{"compound": "bare C54-TiSi2(001)", "system": "HfCl4 adsorbed on a full inhibitor layer of (dimethylamino)trimethylsilane (bound by SiMe3(NMe2) → SiC3H9* + C2H6N*; 1.3 per nm²), 1.57 nm² cell", "method": "r2SCAN+rVV10", "remark": "it binds more strongly between the inhibitors; the slab has a lower form", "closest approach of the molecule's Cl to any surface Ti atom [Å]": 2.72, "shortest hafnium–carbon distance, from the molecule to an inhibitor [Å]": 2.62, "z(Hf, precursor) − z(top heavy atom, undisturbed layer) [Å]": 1.3, "net Bader charge of the adsorbed molecule [e]": -0.15}